DFT results

A Zn atom (bonded to 4 O; 3.80 Å from the defect) at interstitial H (charge -1; as H on metal; nearest metals Zn at 1.6 Å, Zn at 1.8 Å, Ga at 3.1 Å, Ga at 3.2 Å and Zn at 3.3 Å) in amorphous Ga-Zn-O with Ga:Zn = 1:1 was studied in r²SCAN (remark: not checked against measurements; a learned potential made the glass; usually not the lowest form at this charge; without the cell's charged background, about 0.2 eV higher per unit of positive charge; with the core hole its sign may differ), where its Zn 1s XPS binding energy shift (initial-state approximation) referenced to the mean of all Zn sites in the defect-free film equals -0.70 eV and its Zn 1s BE shift (initial state only, same atom, defective minus pristine) equals 0.10 eV.